First-principles data

Be4 Mg1 N4 Zn1 (space group No. 10) by r²SCAN → volume per atom 7.6 Å³/atom
SrZr2As3 (space group P-3m1) by r²SCAN → volume per atom 23.2 Å³/atom